Within LAK, a Pb$_3$S$_2$Te(010) slab [C2/c] (slab thickness = 19.5 Å) is found to have a valence band maximum below the vacuum level of 4.74 eV.